Calculated properties

- IrPtSi (space group F4̄3m): MS-PBEl average volume per atom 14.8 Å3/atom